At the r2SCAN meta-GGA level, Ni$_2$Zn$_3$Si (#227) shows a highest phonon energy of 56 meV. At the r2SCAN meta-GGA level, ZrMn6Ge6 (P6/mmm) shows a mean phonon frequency of 200 cm-1, a Debye temperature of the mean phonon frequency of 383 K, a widest phonon gap of 0 cm-1, a zero point energy of 37.1 meV/atom and an isochoric specific heat at 298 K of 0.348 J/(g K). According to HSE06 hybrid DFT, Ba2Nd2Fe4O11 (Cmmm) has an electronic permittivity of 5.11, a refractive index of 2.26, a birefringence of 0.047, a reflectance below the gap of 0.150 and an electronic polarisability of 33.6 Å³ per formula unit. At the r2SCAN+rVV10 level, InGa3Sb4 (P-43m) shows a mean phonon frequency (In) of 123 cm-1, a mean phonon frequency (Ga) of 159 cm-1 and a mean phonon frequency (Sb) of 128 cm-1.